Calculated properties

Calculations on ScInZr2N4 (Cmmm) with DFT (PBEsol) yield an elastic Debye temperature of 644.2 K.